rhombohedral ordered PbS0.75Se0.25 (space group R-3m), -1% biaxial strain in the (0001) plane by optB88-vdW → strain energy Es 1.413 meV/atom, average in-plane stress (σxx + σyy)/2 (tensile > 0) -0.802 GPa
orthorhombic ZrWSiGe (space group Pmm2) by PBEsol → volume 16.7 Å³/atom